| Crystal | Space group | System | Method | Remark | Result |
|---|---|---|---|---|---|
| intermetallic ScTaPtZn | P4mm, #99 | - | r2SCAN | - | density of states within about 0.2 eV of the Fermi level 0.638 states/eV per atom; mean Fermi velocity 4.055 10⁵ m/s |
| TaMoSTe3 | P3m1, #156 | - | rev-vdW-DF2 | - | density of states within about 0.2 eV of the Fermi level 0.616 states/eV per atom |
| iron cobalt lead silicide Fe2Co4PbSi | R-3m, #166 | (0001) plane strained biaxially by +1%, remaining dimensions unchanged | PBE | - | density of states within about 0.2 eV of the Fermi level 0.662 states/eV per atom; spin polarisation near the Fermi level -28.71 %; largest spin moment on one atom 2.766 μB; energy relative to the unstrained cell 2.899 meV/atom; mean in-plane stress, positive in tension 3.632 GPa |
| SnGePb6 | Amm2 | - | PBEsol | doubtful | density of states within about 0.2 eV of the Fermi level 0.484 states/eV per atom |
| intermetallic Co3Cu4Pt | P3m1, #156 | - | PBEsol | - | density of states within about 0.2 eV of the Fermi level 0.646 states/eV per atom; spin polarisation near the Fermi level -48.74 %; largest spin moment on one atom 1.640 μB |
| intermetallic FeMn3Zn4 | P4/mmm, #123 | - | PBE | - | density of states within about 0.2 eV of the Fermi level 0.622 states/eV per atom; spin polarisation near the Fermi level -34.32 %; largest spin moment on one atom 2.825 μB |
| fluorite-type PtSn2 | Fm-3m | - | PBE | - | density of states within about 0.2 eV of the Fermi level 0.333 states/eV per atom; mean Fermi velocity 9.088 10⁵ m/s |
| ordered NbS1.5Se0.5 | - | 2D slab, both in-plane lattice constants changed by +4.8% | GFN1-xTB (tight binding) | - | density of states within about 0.2 eV of the Fermi level 1.494 states/eV per atom; energy relative to the unstrained cell 34.19 meV/atom; mean in-plane stress, positive in tension 3.240 N/m |
| MoNbS4 | P-6m2 | +2.4% biaxial strain in the (0001) plane | rev-vdW-DF2 | - | density of states within about 0.2 eV of the Fermi level 0.478 states/eV per atom; energy relative to the unstrained cell 16.64 meV/atom; mean in-plane stress, positive in tension 5.590 GPa |
| bismuth ruthenium oxide BiRuO3 | P4mm, #99 | - | PBE+U | - | density of states within about 0.2 eV of the Fermi level 0.481 states/eV per atom |
| A15 V3Pb | Pm-3n, #223 | - | LDA | - | density of states within about 0.2 eV of the Fermi level 1.474 states/eV per atom |
| CSi3 | P3m1 | +2.4% biaxial strain in the (0001) plane | PW91 | - | density of states within about 0.2 eV of the Fermi level 0.102 states/eV per atom |
| intermetallic Ni2Cu3Al2 | R3m, #160 | - | PBE | - | density of states within about 0.2 eV of the Fermi level 0.480 states/eV per atom |
| intermetallic CuIn3 | C2/m, #12 | - | PBEsol | - | density of states within about 0.2 eV of the Fermi level 0.372 states/eV per atom; mean Fermi velocity 10.48 10⁵ m/s |
| NiAs-type MoN | - | +1.2% uniaxial strain parallel to [0001] | PBEsol | - | density of states within about 0.2 eV of the Fermi level 0.468 states/eV per atom; mean Fermi velocity 6.985 10⁵ m/s; energy relative to the unstrained cell 2.748 meV/atom; uniaxial stress, positive in tension 7.636 GPa |
| vanadium oxide V2O5 | I4/mmm, #139 | at a pressure of 16 GPa | PBE+D2 | - | density of states within about 0.2 eV of the Fermi level 0.251 states/eV per atom |